DFT results

With r2SCAN, we obtain for heavily lead-doped germanium (Fd-3m, 3.12% of sites substituted, 1.4×10²¹ cm⁻³) (periodic charge-neutral doping, pristine r2SCAN lattice constants, SOC not included, using the L-valley conduction band edge) (remark: not checked against measurements) a shift on doping of the lowest level into which the conduction band edge splits of -0.007 eV, a spectral weight of the lowest level into which the conduction band edge splits of 72 %, a shift on doping of the second-lowest level into which the conduction band edge splits of 0.047 eV and a spectral weight of the second-lowest level into which the conduction band edge splits of 24 %. Calculations on SiGe (F-43m) with C on 3.7% of the Ge sites (8.7×10²⁰ cm⁻³) (ordered alloy, periodic array of neutral dopants, at the undoped r2SCAN lattice, no spin-orbit coupling) with TASK on r2SCAN geometries (remark: not checked against measurements) yield a shift on doping of the lowest level into which the conduction band edge splits of -0.087 eV, a spectral weight of the lowest level into which the conduction band edge splits of 75 %, a shift on doping of the second-lowest level into which the conduction band edge splits of 0.066 eV and a spectral weight of the second-lowest level into which the conduction band edge splits of 16 %. Calculations on silicon-doped InAs (F-43m) with a dopant concentration of 6.6×10²⁰ atoms/cm³ (3.7% of the indium replaced) (ordered neutral dopants, r2SCAN+rVV10 lattice parameters of the pristine host, spin-orbit coupling neglected) with r2SCAN (remark: not checked against measurements) yield a shift on doping of the lowest level into which the conduction band edge splits of -0.165 eV, a spectral weight of the lowest level into which the conduction band edge splits of 91 %, a shift on doping of the second-lowest level into which the conduction band edge splits of 0.858 eV and a spectral weight of the second-lowest level into which the conduction band edge splits of 7 %. With HSE06 on r2SCAN geometries, we obtain for heavily aluminum-doped 4H-SiC (P6_3mc) with 1.56% carbon-site substitution (7.6×10²⁰ cm⁻³) (neutral dopant in a periodic supercell, hexagonal site with 4 Si neighbors, undoped r2SCAN lattice parameters, 3m site symmetry, without SOC) (remark: not checked against measurements; another form is close in energy, and other methods may prefer it) a shift on doping of the lowest level into which the conduction band edge splits (minority spin) of -0.084 eV, a spectral weight of the lowest level into which the conduction band edge splits (minority spin) of 29 %, a shift on doping of the second-lowest level into which the conduction band edge splits (minority spin) of 0.028 eV and a spectral weight of the second-lowest level into which the conduction band edge splits (minority spin) of 66 %.